DFT results

vdW-DF-cx run on Ag2PbSiTe4 in I-42m, tetragonal finished: calculated band gap = 0.32 eV